orthorhombic CuAlSn2O6 (Pmm2, #25) was studied in DFT-PBEsol, where its largest spin moment on one atom equals 0.100 μB.